DFT results

cubic AlSc (Pm-3m), Cl hopping between interstitial positions | r²SCAN+rVV10 on rescaled r²SCAN geometries (remark: not checked against measurements) | activation barrier for 3D migration neglecting zero-point vibrational energy: 1.45 eV | energy barrier to diffusion in 3D with zero-point vibrational energy from r2SCAN: 1.43 eV
cubic RuSi (ruthenium monosilicide) (Pm-3m), S hopping between interstitial positions | DFT-r2SCAN (remark: not checked against measurements; the small cell strains the interstitial, raising its energy; the small cell strains the saddle, raising its energy) | activation barrier for 3D migration neglecting zero-point vibrational energy: 1.08 eV | migration energy for three-dimensional diffusion including zero-point energy: 1.07 eV